cubic Co5Ni3 [Im-3m, #229]
functional: r²SCAN
density: 8.94 g/cm^3
ΔE vs. competing phases: 113 meV/atom
cohesive energy: 4.61 eV atom⁻¹
N(EF): 1.00 per eV per atom

MgTi2O4 [R3m]
functional: r²SCAN
volume: 11 Å3/atom

orthorhombic BiPdIr2O6 [Cmmm, #65]
functional: r²SCAN
volume: 12 Å3/atom

CsCl-type RuSi [Pm-3m, #221], (110)-oriented surface
functional: r²SCAN
surface energy γ: 1.7 J/m²

monoclinic AgCdGaTe3 [Cm, #8]
functional: r²SCAN+rVV10
volume: 32 Å3/atom

TaO [Pm-3m]
functional: r²SCAN+rVV10
formation energy: -2.2 eV atom⁻¹

Sr3La2As4 [P21/m]
functional: r²SCAN
magnetic moment per atom: 0.0 μ_B/atom

monoclinic Al3RhO6 [P21/c, #14], (20-1)-oriented surface
functional: r²SCAN+rVV10
surface energy γ: 1.4 J/m²

hexagonal W2Fe3Ge [P63/mmc, #194]
functional: r²SCAN+rVV10
formation energy: 0.0 eV atom⁻¹

hexagonal MnRh2O5H [P63/mmc, #194]
functional: r²SCAN
density: 6.42 g/cm^3
ΔE vs. competing phases: 43 meV/atom
cohesive energy: 4.65 eV atom⁻¹

tetragonal Ag4WO5 [P4212, #90]
functional: r²SCAN
volume: 15 Å3/atom

orthorhombic Y3NTe3 [Imm2, #44]
functional: HSE
theoretical smallest direct gap: 2.03 eV
theoretical band gap with SOC: 1.56 eV

alpha-Li2O, (111)-oriented surface
functional: r²SCAN
surface energy γ: 0.7 J/m²

rhombohedral Sr5VSb4 [R3, #146]
functional: r²SCAN
remark: the magnetic order is undecided
maximum magnetic moment on an individual atom: 2.49 Bohr magnetons
saturation magnetization: 0.00 T

Ba3Fe3CrW3O18 [P3]
functional: r²SCAN+U
remark: the magnetic order is undecided
maximum magnetic moment on an individual atom: 3.81 Bohr magnetons
saturation magnetization: 0.00 T
ferromagnetic stabilization energy relative to the lowest competing magnetic order: -148 meV per magnetic atom

GaVO4 [I-4]
functional: r²SCAN
specific capacity Q at full Li insertion: 140 mAh/g

triclinic La3GdRuI5 [P1, #1]
functional: r²SCAN
bulk modulus: 17 GPa

rhombohedral Re3CN [R3m, #160]
functional: r²SCAN
density: 17.87 g/cm^3
ΔE vs. competing phases: 139 meV/atom
cohesive energy: 6.95 eV atom⁻¹
N(EF): 0.33 per eV per atom

orthorhombic Cr4Tc2NiAl2B6 [Cmmm, #65]
functional: GGA-PBEsol
formation energy: -0.6 eV atom⁻¹

MgScCl4 [P3m1]
functional: r²SCAN+rVV10
remark: the magnetic order is undecided
magnetic moment per atom: 0.2 μ_B/atom

Sr4PbTe5 [I4/m], light: 638, lifetime: 1, gap: HSE06, bands: semilocal
functional: HSE06, with r²SCAN's spin-orbit correction
theoretical absorber band gap in the cell: 1.79 eV

trigonal Ag2TeO2 [P-3m1, #164]
functional: r²SCAN+rVV10
magnetic moment per atom: 0.0 μ_B/atom

Mg6As [Cmcm]
functional: r²SCAN
density: 2.29 g/cm^3
ΔE vs. competing phases: 56 meV/atom
cohesive energy: 2.10 eV atom⁻¹
N(EF): 0.31 per eV per atom

orthorhombic CdMnGeO4 [Imma, #74]
functional: r²SCAN+U+rVV10
maximum magnetic moment on an individual atom: 4.25 Bohr magnetons
saturation magnetization: 0.00 T
ferromagnetic stabilization energy relative to the lowest competing magnetic order: -20 meV per magnetic atom